r2SCAN+rVV10 predicts that CdPt3Mg4 (Im-3m) has a computed band gap of 0.00 eV.

r2SCAN+rVV10 gives a silver nitrate(11-20) slab (R3c) a surface energy of 0.47 J/m2.

r2SCAN+rVV10 gives MoBeN2 (R3m) a density of 6.31 g/cm³ and a cohesive energy of 5.84 eV/atom.

r2SCAN meta-GGA predicts that hexagonal Li2O2 (P63/mmc) has a net magnetic moment of 0.00 μB/atom.

r2SCAN, an upper bound gives lithium antimonate (R3c) a depth of the polar well of 12.2 meV per atom and a barrier to reversing the polarisation of 12.2 meV per atom.

r2SCAN, from the optical spectrum gives Cd4Cu5Mg (P4/mmm) a plasma energy of the free electrons of 8.40 eV.

r2SCAN meta-GGA predicts that CuLuTe2 (R3m) has a density of 7.32 g/cm³ and a cohesive energy of 4.17 eV/atom.

HSE06 hybrid DFT gives Mg2CaH6 (P-31m) a computed least direct gap of 4.60 eV, a density of 1.47 g/cm³ and an energy above competing phases of 22 meV/atom.